DFT results

Zn2InGaO5 (space group P63/mmc) | r2SCAN | gap slope with pressure 19.5 meV/GPa | calculated gap slope with log volume -3.37 eV | calculated least direct gap slope with log volume -3.37 eV | hydrostatic bulk modulus 173 GPa